First-principles data

At the LC-ωPBE level, ZrTiGe4O12 (C2) shows a theoretical widest gap near the Fermi level of 10.98 eV and a theoretical gap between filled and empty levels of 10.98 eV.

According to r²SCAN, a neutral Mn-site vacancy (next to 4 Ge and 8 Mn) in Mn6GeSi (P4/mmm) (supercell of 32 atoms) has a density of states within about 0.4 eV of the Fermi level of 0.755 states/eV per atom, a spin polarisation near the Fermi level of -30.64 %, a net spin moment of the cell of 69.13 μB and a largest spin moment on one atom of 3.308 μB.

According to GGA-PBEsol, In2Ga3P5 (Imm2) has a hole mass (harmonic mean over directions) of 0.200 m_e.

According to rMS-RPBEl, VTiSi4 (F222) (remark: doubtful: it includes the strain energy of another functional's geometry) has an energy of formation of -0.48 eV/atom.

At the HSE level, K3OBr (100) (P4/mbm) (10.9 Å thick film) shows a surface energy of 0.26 J/m2.

At the GGA-PBEsol level, K2Mg2AsBi (P4mm) shows a mean electron mass of 0.09 m_e.

According to TM, Ag4Cu3 (C2/m) (remark: doubtful: it includes the strain energy of another functional's geometry) has an energy of formation of 0.08 eV/atom.

According to GGA-PBEsol, the (010) surface of TiW2NbO8 (Cmm2) (3.4 Å film) has a surface energy of 1.26 J/m2.